Calculations on the reaction C8H11O3Si* + H* → C8H12O3Si at a full inhibitor layer of trimethoxy(phenyl)silane (bound by SiPh(OMe)3 + H* → SiC8H11O2* + CH4O; 2.5 per nm²) on amorphous HfO2 surface with an OH density of 6.7 nm⁻² (surface cell area 1.19 nm²) with optB88-vdW//r2SCAN+rVV10 (remark: r2SCAN+rVV10 missed its lab check on layers' densities and losses; one patch of a glass that a learned potential made) yield a heat of reaction at the DFT energy level (ΔE), to adsorbed products of 0.78 eV, a reaction energy including product desorption of 2.36 eV and an energy cost of desorbing the volatile by-product of 1.58 eV.
Calculations on the reaction Ru(chd)(CO)3 → Ru(chd)(CO)2* + CO (Ru(chd)(CO)3 = tricarbonyl(1,3-cyclohexadiene)ruthenium) on Ru(0001) surface covered by disordered RuO2 with 3.8 OH/nm² (Ru native-oxide model) (surface cell area 1.57 nm²) with rev-vdW-DF2//r2SCAN+rVV10 (remark: not checked against measurements; its electronic state is in doubt; one patch of a glass that a learned potential made; other bonds change too) yield a reaction energy with the products still adsorbed, referenced to the separated reactants of -0.06 eV, a reaction energy between isolated reactants and isolated products of 0.06 eV and an energy cost of desorbing the volatile by-product of 0.12 eV.
Calculations on the reaction C8H17S* → C8H16 + SH* at a full inhibitor layer of 1-octanethiol (bound by OctSH → C8H17S* + ½ H2; 5.9 per nm²) on bare (110) face of molybdenum (surface cell area 1.54 nm²) with r2SCAN+rVV10 (remark: this method missed its lab check on layers' densities and losses) yield a heat of reaction at the DFT energy level (ΔE), to adsorbed products of 1.56 eV, a reaction energy including product desorption of 2.36 eV and an energy cost of desorbing the volatile by-product of 0.80 eV.
With transition-state theory on optB88-vdW//r2SCAN+rVV10, we obtain for MoCl5 adsorbed on a full inhibitor layer of pinacolborane (bound by HBpin + H* → BC6H12O2* + H2; 2.7 per nm²), less one molecule per cell, on amorphous Al2O3 surface with an OH density of 7.2 nm⁻² (1.11 nm² surface unit cell, gas-phase pressure of 10 Pa) (remark: not checked against measurements; one patch of a glass that a learned potential made; the slab has a lower form; with estimated vibrations) a log10 of the equilibrium fractional coverage by the intact molecule at 400 °C, ignoring reactions of -4.8.
With rev-vdW-DF2//r2SCAN+rVV10, we obtain for the reaction Si-H* + HfCp(NMe2)3 → Si-Hf(C5H5)(NMe2)2* + HNMe2 (HfCp(NMe2)3 = (cyclopentadienyl)tris(dimethylamido)hafnium) on 4H-SiC(0001) surface with each outermost Si atom capped by a single H (surface cell area 0.98 nm²) (remark: not checked against measurements; on the hexagonally stacked one of this polytype's two terraces) a reaction energy between isolated reactants and isolated products of 0.87 eV.
With transition-state theory on optB88-vdW//r2SCAN+rVV10, we obtain for the reaction [C2H2N3]* + Mo(CO)6 → [C2H2N3]Mo(CO)5* + CO at a full inhibitor layer of 1,2,4-triazole (bound by triazole → C2H2N3* + ½ H2; 5.6 per nm²) on TiN (100), bare (1.78 nm² surface unit cell, gas-phase pressure of 10 Pa) (remark: not checked against measurements; from a constrained structure, not a true saddle; with estimated vibrations) a log₁₀ of the net reaction rate per surface site (s⁻¹) at 150 °C, side reactions ignored of -7.1, a log₁₀ of the net reaction rate per surface site (s⁻¹) at 250 °C, side reactions ignored of -6.2 and a log₁₀ of the net reaction rate per surface site (s⁻¹) at 350 °C, side reactions ignored of -5.5.
Calculations on the reaction C12H28NSi* → CH2* + C11H26NSi* at a full inhibitor layer of (dimethylamino)dimethyl(octyl)silane (bound by SiMe2(nOct)(NMe2) → SiC12H28N* + ½ H2; 1.9 per nm²) on bare Ru(0001) (1.57 nm² cell) with transition-state theory on rev-vdW-DF2//r2SCAN+rVV10 (remark: r2SCAN+rVV10 missed its lab check on layers' densities and losses; faster ways of decomposing weren't searched; some of the layer's molecules broke further as it was packed; the product can fall back, so it assumes a further step that takes 1 s; the products may lie far above their lowest places; the reference surface relaxed to a lower form; with estimated vibrations) yield a log₁₀ of the net reaction rate per surface site (s⁻¹) at 150 °C, side reactions ignored of 0.4, a log₁₀ of the net reaction rate per surface site (s⁻¹) at 250 °C, side reactions ignored of 0.3, a log₁₀ of the net reaction rate per surface site (s⁻¹) at 350 °C, side reactions ignored of 0.2 and a log₁₀ of the net reaction rate per surface site (s⁻¹) at 450 °C, side reactions ignored of 0.1.
Calculations on the reaction [C4H9O3P]H* + MoCl5 → [C4H9O3P]MoCl4* + HCl at a full inhibitor layer of butylphosphonic acid (bound by BuPO3H2 → PC4H10O3* + ½ H2; 5.4 per nm²), less one molecule per cell, on bare (0001) face of cobalt (surface cell area 1.47 nm²) with r2SCAN+rVV10 (remark: not checked against measurements; the top may be a constrained point on the way into the layer) yield a ΔE_TS (vs. separated reactants) of -0.49 eV.
With transition-state theory on r2SCAN+rVV10, we obtain for MoCl5 adsorbed on a full inhibitor layer of ethanol (bound by EtOH + OH* → C2H5O* + H2O; 4.7 per nm²), less one molecule per cell, on amorphous Ta2O5 surface with an OH density of 4.7 nm⁻² (1.27 nm² surface unit cell, gas-phase pressure of 10 Pa) (remark: not checked against measurements; it binds more strongly between the inhibitors; one patch of a glass that a learned potential made; rates may be too high at low temperature; the slab has a lower form; with estimated vibrations) a log10 of the equilibrium fractional coverage by the intact molecule at 400 °C, ignoring reactions of -3.9.
With optB88-vdW//r2SCAN+rVV10, we obtain for the reaction Hf(NMe2)4 → C8H23HfN4* + H* (by C-H scission; Hf(NMe2)4 = tetrakis(dimethylamido)hafnium) at a full inhibitor layer of tris(dimethylamino)(methyl)silane (bound by SiMe(NMe2)3 → SiC5H15N2* + C2H6N*; 1.3 per nm²) on bare W(110) (1.48 nm² cell) (remark: not checked against measurements; an unconfirmed saddle; the inhibitors move aside, over an unknown barrier) a ΔE_TS (vs. separated reactants) of 0.86 eV, an E_a from the adsorbed state of 1.94 eV and an inhibitor-induced shift in transition-state energy (inhibited minus uninhibited surface, each at its best site) of 3.79 eV.
With transition-state theory on rev-vdW-DF2//r2SCAN+rVV10, we obtain for the reaction Ru(EtCp)2 → C14H17Ru* + H* (by C-H scission; Ru(EtCp)2 = bis(ethylcyclopentadienyl)ruthenium) on NiAl (110), bare (0.92 nm² surface unit cell, gas-phase pressure of 10 Pa) (remark: this method missed its lab check on sticking probabilities; crowded by its periodic images) an Arrhenius activation energy at 250 °C, relative to the adsorbed state of 0.74 eV, a lg(k/s⁻¹) for the reaction starting from the adsorbed state, 250 °C of 5.6, a log10 of the backward rate constant (s⁻¹) at 250 °C of 10.6 and a base-10 logarithm of the reactive sticking coefficient, 250 °C of -3.9.
Calculations on the reaction Mo(CO)6 → Mo(CO)5* + CO on hydroxylated w-ZnO(0001) with 5.6 bridging OH nm⁻² (1.08 nm² surface unit cell, gas-phase pressure of 10 Pa) with transition-state theory on optB88-vdW//r2SCAN+rVV10 (remark: r2SCAN+rVV10 missed its lab check on sticking probabilities; the polar slab has an unscreened field) yield an Arrhenius activation energy at 250 °C, relative to the adsorbed state of 0.86 eV, a lg(k/s⁻¹) for the reaction starting from the adsorbed state, 250 °C of 4.9, a log10 of the backward rate constant (s⁻¹) at 250 °C of 5.2 and a base-10 logarithm of the reactive sticking coefficient, 250 °C of -7.6.
Calculations on the reaction Ru(C5H5)Et(CO)2* + H2 → RuHEt(CO)2* + CpH on amorphous Si3N4 with 4.3 NH2 and 4.3 NH per nm², carrying the product of RuCpEt(CO)2 → RuC9H10O2* (with new covalent bonds) (1.16 nm² cell) with optB88-vdW//r2SCAN+rVV10 (remark: not checked against measurements; its edge-sharing tetrahedra may be unusually reactive; one patch of a glass that a learned potential made; the reference surface relaxed to a lower form; the slab has a lower form) yield an E_a from the adsorbed state of 1.78 eV, a ΔE_TS (vs. separated reactants) of 1.66 eV, a reaction energy with the products still adsorbed, referenced to the separated reactants of 1.11 eV, a reaction energy between isolated reactants and isolated products of 1.95 eV and an energy cost of desorbing the volatile by-product of 0.84 eV.
With HSE06-D3(BJ)//r2SCAN+rVV10, we obtain for the reaction Ru(EtCp)(dmpd) → RuC14H20* (in which its Ru-C bond parts; Ru(EtCp)(dmpd) = (2,4-dimethylpentadienyl)(ethylcyclopentadienyl)ruthenium) on amorphous MoO3 with an OH density of 4.1 nm⁻², as a model of native Mo oxide (surface cell area 1.46 nm²) (remark: r2SCAN+rVV10 missed its lab check on barriers; a spin crossing wasn't calculated; an approximate top, which may be no true saddle; an electron probably moves on adsorption; its electronic state is in doubt; one patch of a glass that a learned potential made; the adsorbed molecule is an ion; the path was followed in a higher electronic state) an E_a from the adsorbed state of 1.23 eV.
Calculations on the reaction Ru(cymene)(chd·H)* + H2 → RuH(cymene)* + chd·H2 on a-SiO2 (4.1 OH nm⁻²) bearing O-Ru(cymene)(chd·H)* from O-H* + Ru(cymene)(chd) → O-Ru(cymene)(chd·H)* (surface cell area 1.45 nm²) with HSE06-D3(BJ)//r2SCAN+rVV10 (remark: not checked against measurements; a higher saddle may lie on the way; a lower path may exist; a structure isn't fully relaxed; one patch of a glass that a learned potential made; the precursor's own reaction is doubtful; the slab has a lower form) yield an E_a from the adsorbed state of 1.37 eV and a ΔE_TS (vs. separated reactants) of 1.22 eV.
With r2SCAN+rVV10, we obtain for the reaction MoO2Br* + H2 → MoHO2* + HBr on hydroxylated monoclinic ZrO2(-111), with 4.5 bridging OH per nm², carrying the product of O-H* + MoO2Br2 → O-MoO2Br* + HBr (1.33 nm² cell) (remark: the reference surface relaxed to a lower form) a Bader partial charge on the reacting Mo atom in the transition-state structure of 2.64 e and a Bader partial charge on the reacting Br atom in the transition-state structure of -0.48 e.
With transition-state theory on r2SCAN+rVV10, we obtain for (2,4-dimethylpentadienyl)(ethylcyclopentadienyl)ruthenium adsorbed on a full inhibitor layer of acetic acid (bound by AcOH → C2H3O2* + ½ H2; 6.7 per nm²) on bare Cu(111) (1.48 nm² cell, gas at 10 Pa) (remark: not checked against measurements; with estimated vibrations) a log10 of the equilibrium fractional coverage by the intact molecule at 250 °C, ignoring reactions of -11.6.
With transition-state theory on optB88-vdW//r2SCAN+rVV10, we obtain for the reaction C4H10O3P* + H2O → BuPO3H2 + OH* at a full inhibitor layer of butylphosphonic acid (bound by BuPO3H2 → PC4H10O3* + ½ H2; 4.8 per nm²) on bare (111) face of platinum (1.67 nm² surface unit cell, gas-phase pressure of 10 Pa) (remark: r2SCAN+rVV10 missed its lab check on layers' densities and losses; a higher saddle may lie on the way) an Arrhenius activation energy at 250 °C, relative to the adsorbed state of 1.50 eV, a lg(k/s⁻¹) for the reaction starting from the adsorbed state, 250 °C of -2.3, a log10 of the backward rate constant (s⁻¹) at 250 °C of 6.7 and a base-10 logarithm of the reactive sticking coefficient, 250 °C of -19.8.
With optB88-vdW//r2SCAN+rVV10, we obtain for the reaction MoF6 → MoF5* + F* (with one of the surface's O pulled off it and onto the Mo) on amorphous InGaZnO4 surface with an OH density of 6.9 nm⁻² (surface cell area 1.16 nm²) (remark: r2SCAN+rVV10 missed its lab check on barriers; an approximate top, which may be no true saddle; one patch of a glass that a learned potential made; other bonds change too; the saddle covers only part of the step; the saddle may be that of another motion; the slab has a lower form) a ΔE_TS (vs. separated reactants) of -1.90 eV.
With transition-state theory on rev-vdW-DF2//r2SCAN+rVV10 (no better than guessing on published processes), we obtain for the initial uptake of AsH3 with no inhibitor on (2×1)-reconstructed Ge(100) with each dimer atom capped by a single H compared with amorphous SiO2 bearing 4.1 OH/nm² (10 Pa precursor partial pressure) (remark: this method missed its lab check on sticking probabilities; first steps on ideal surfaces, not a film's selectivity; one patch of a glass that a learned potential made; the limits are for a further step that takes 1 s or no time; the slab has a lower form; this approach missed its lab check on selectivity; uptake on H-terminated Ge may be too low) a decadic logarithm of the rate of uptake on H-terminated Ge normalised to that on SiO2 (lower bound, 400 °C) of 3.0, a decadic logarithm of the rate of uptake on H-terminated Ge normalised to that on SiO2 (lower bound, 500 °C) of 2.7, a decadic logarithm of the rate of uptake on H-terminated Ge normalised to that on SiO2 (lower bound, 600 °C) of 2.4, a log₁₀ of the H-terminated Ge to SiO2 uptake-rate ratio at 400 °C (upper limit) of 5.7, a log₁₀ of the H-terminated Ge to SiO2 uptake-rate ratio at 500 °C (upper limit) of 5.1 and a log₁₀ of the H-terminated Ge to SiO2 uptake-rate ratio at 600 °C (upper limit) of 4.5.
Calculations on the reaction C6H11O* + H2 → C6H12O + H* at a full inhibitor layer of 3-hexyne (bound by hexyne + H* → C6H11*; 2.7 per nm²) on amorphous WO3 with an OH density of 4.1 nm⁻², as a model of native W oxide (1.46 nm² surface unit cell, gas-phase pressure of 10 Pa) with transition-state theory on optB88-vdW//r2SCAN+rVV10 (remark: r2SCAN+rVV10 missed its lab check on layers' densities and losses; one patch of a glass that a learned potential made; the loss may only thin the layer) yield a log₁₀ of the net reaction rate per surface site (s⁻¹) at 150 °C, side reactions ignored of -25.2, a log₁₀ of the net reaction rate per surface site (s⁻¹) at 250 °C, side reactions ignored of -19.8, a log₁₀ of the net reaction rate per surface site (s⁻¹) at 350 °C, side reactions ignored of -16.2 and a log₁₀ of the net reaction rate per surface site (s⁻¹) at 450 °C, side reactions ignored of -13.6.
With r2SCAN+rVV10, we obtain for the reaction Mo(NtBu)2(NMe2)2 → Mo(NtBu)2(NMe2)* + NMe2* (Mo(NtBu)2(NMe2)2 = bis(tert-butylimido)bis(dimethylamido)molybdenum) on wurtzite-type CoO(0001) surface with a bridging OH coverage of 5.7 nm⁻² (model of the native oxide of Co) (surface cell area 1.40 nm²) a Bader partial charge on the reacting Co atom in the transition-state structure of 1.29 e, a Bader partial charge on the reacting O atom in the transition-state structure of -1.24 e, a Bader partial charge on the reacting Mo atom in the transition-state structure of 2.34 e and a Bader partial charge on the reacting N atom in the transition-state structure of -1.15 e.
Calculations on the reaction RuO4 → RuO3* + O* on TiC (100), bare (1.21 nm² surface unit cell, gas-phase pressure of 10 Pa) with transition-state theory on rev-vdW-DF2//r2SCAN+rVV10 (remark: this method missed its lab check on sticking probabilities; a structure isn't fully relaxed; its electronic state is in doubt; with estimated vibrations) yield a log₁₀ of the net reaction rate per surface site (s⁻¹) at 150 °C, side reactions ignored of 0.7, a log₁₀ of the net reaction rate per surface site (s⁻¹) at 250 °C, side reactions ignored of 3.1, a log₁₀ of the net reaction rate per surface site (s⁻¹) at 350 °C, side reactions ignored of 4.1 and a log₁₀ of the net reaction rate per surface site (s⁻¹) at 450 °C, side reactions ignored of 4.2.
With transition-state theory on r2SCAN+rVV10 (no better than guessing on published processes), we obtain for the initial uptake of (cyclopentadienyl)trimethoxohafnium with no inhibitor on bare C54-TiSi2(001) versus amorphous SiO2 with 4.1 OH per nm² (precursor at 10 Pa) (remark: this method missed its lab check on sticking probabilities; first steps on ideal surfaces, not a film's selectivity; one patch of a glass that a learned potential made; the slab has a lower form; this approach missed its lab check on selectivity; uptake on TiSi2(001) may be too high) a log₁₀ of the uptake selectivity ratio, TiSi2(001) over SiO2, at 150 °C of 0.0, a log₁₀ of the uptake selectivity ratio, TiSi2(001) over SiO2, at 250 °C of 0.0 and a log₁₀ of the uptake selectivity ratio, TiSi2(001) over SiO2, at 350 °C of 0.6.